First-principles data

1. Re3Tc3MnB3 (space group P63mc): r2SCAN lowest optical phonon frequency ω$_{opt}$(Γ) 118 cm-1, highest zone-centre vibrational wavenumber excluding the longitudinal-optical (LO) shift 676 cm-1
2. orthorhombic Ca$_{3}$Zn$_{2}$S$_{5}$ (space group Pmn2$_{1}$, No. 31): r2SCAN lowest optical phonon frequency ω$_{opt}$(Γ) 26 cm-1, highest zone-centre vibrational wavenumber excluding the longitudinal-optical (LO) shift 373 cm-1
3. TiVO4 (space group Cmmm): r2SCAN+U lowest optical phonon frequency ω$_{opt}$(Γ) -188 cm-1
4. orthorhombic LaTh$_{2}$Mn$_{3}$C$_{6}$ (space group Amm2, No. 38): r2SCAN lowest optical phonon frequency ω$_{opt}$(Γ) 84 cm-1, highest zone-centre vibrational wavenumber excluding the longitudinal-optical (LO) shift 1114 cm-1
5. Li6Ni2CuN3 (space group P-3m1): r2SCAN lowest optical phonon frequency ω$_{opt}$(Γ) 102 cm-1, highest zone-centre vibrational wavenumber excluding the longitudinal-optical (LO) shift 923 cm-1